Calculated properties

rev-vdW-DF2//r2SCAN+rVV10 gives the reaction Al* + 3 F* + PMe3(g) → Al vacancy + AlF3(PMe3)(g) at a top Al atom (originally bonded to 3 F and 3 O) on fluorinated alpha-Al<sub>2</sub>O<sub>3</sub>(0001), 10.2 F/nm² (with surface reconstruction, 1.37 nm² surface cell) (remark: not checked against measurements; the starting site has a lower form; the surface has many rebuilt forms, and lower ones may exist) a ΔE<sub>rxn</sub> per atom removed (overall reaction) of 2.52 eV.

PBEsol (partly with r2SCAN force constants) + T-matrix and Boltzmann transport predicts that substitutional sodium on the gallium site in GaInZnO<sub>4</sub> (space group R3m) (ordered cell, q = -2, no phonon-electron scattering, n<sub>def</sub> = 1e20 cm⁻³, isotropic average) (remark: the same calculation in r2SCAN missed its lab check on dopants that give free carriers; the defect's scattering is probably a little low; the real, disordered material conducts heat much less well) has a phonon thermal conductivity at 200 K of 31.9 W/(m·K), a phonon thermal conductivity at 400 K of 14.3 W/(m·K) and a phonon thermal conductivity at 600 K of 9.24 W/(m·K).

r2SCAN with semicore states gives an O atom (bonded to 4 In at 2.11 to 2.29 Å) in amorphous In-Ga-O with In:Ga = 3:1 (non-defective cell, melt-quench realization 3) (remark: such values missed their lab check; a learned potential made the glass; the sign means little, as η is near 1) a C_Q (e²qQ/h) of ¹⁷O of 1.14 MHz.

r2SCAN-D4//ωB97X-D3(BJ) predicts that the dissociative attachment of a free electron to GeCl<sub>2</sub>(NH<sub>2</sub>)<sub>2</sub> (gas phase, products GeCl(NH<sub>2</sub>)<sub>2</sub>⁻ and Cl) (remark: not checked against measurements) has a thermodynamic threshold energy at 0 K of 1.71 eV.